Computed values

Task: estimate the r²SCAN result for a freestanding 1.78-nm-thick (10-11)-oriented thin film of Ti (titanium) [P63/mmc, hexagonal] (16 atomic layers thick, outermost Ti layer on each side 0.37 Å from the subsurface layer before relaxation) (remark: magnetic here, unlike the bulk, perhaps spuriously).
Answer: relaxed interlayer spacing (layers 1 and 2 from the top) 0.397 Å, relaxed interlayer spacing (layers 2 and 3 from the top) 1.727 Å and relaxed interlayer spacing (layers 3 and 4 from the top) 0.337 Å